First-principles data

At the HSE06 level, threefold vacancy in HfO2 at Δμ(O) = −1.9 eV (remark: Fermi level 2 eV below the conduction edge) shows a ΔE_form of 4.33 eV.